DFT results

compound & theory & remark & distance to the nearest Ru atom (at the easiest hop's saddle) [Å] & height above the clean surface's outermost atom (at the easiest hop's saddle) [Å] & Bader charge (at the easiest hop's saddle) [e] & magnitude of its Hirshfeld spin moment (at the easiest hop's saddle) [μB] \\
\hline
isolated Mo adatom on Ru(0001) whose top layer contains Mg at a fraction of 1/4 & DFT-PBEsol & the added element's arrangement is assumed & 2.15 & 1.11 & 0.13 & 0.00 \\